compound	symmetry	case	method	remark	result
Ba2RuInO6	Fm-3m, cubic	Sn replacing In (SnIn), 1 in every 4 substituted	DFT (LDA)	not the ground state	total magnetization of the cell 11.07 μ_B; largest local spin magnetic moment μ_spin 1.752 μ_B
ordered Hf0.25Zr0.5Ti0.25N	P3m1, trigonal	neutral N-site vacancy (VN) (next to 2 N, 3 Ti and 3 Zr), calculated in a cell of 32 atoms	DFT-r2SCAN	-	mean outward NN displacement Δr around the defect 0.017 angstrom; largest host-atom relaxation distance 0.131 angstrom
Fe2AlB2(100) slab	P4/mbm, tetragonal	d_slab = 8.3 Å	HISS	-	N(E) within ~0.2 eV of EF 0.155 states/eV per atom; spin polarisation in the vicinity of the Fermi level -15.40 %; largest local spin magnetic moment μ_spin 2.334 μ_B
Ag2Cr2SiS6	C2/m, monoclinic	-	MS1	not the ground state; doubtful: it includes the strain energy of another functional's geometry	formation energy -0.6 eV atom⁻¹